Calculated properties

α-Al2O3, Rh_Al, charge -3, spin 1/2, about C1 symmetry, nucleus: Al with 3 O at 1.78 Å, 2.29 Å from the atom with the most spin | PBEsol on HSE06 geometries (remark: this charge is never the stable one; the isotropic part lacks core polarization) | isotropic ²⁷Al HFCC -33.8 MHz | ²⁷Al dipolar hyperfine coupling b (A_∥ = a_iso + 2b) -0.36 MHz
wurtzite AlN in P63mc, Ni on Al's site, charge 0, spin 3/2, about C3v symmetry, nucleus: Al with 4 N at 1.88 to 1.90 Å, 3.11 Å from the atom with the most spin, mean of 6 alike | PBEsol on HSE06 geometries (remark: the isotropic part lacks core polarization) | isotropic ²⁷Al HFCC 1.69 MHz | ²⁷Al dipolar hyperfine coupling b (A_∥ = a_iso + 2b) 0.65 MHz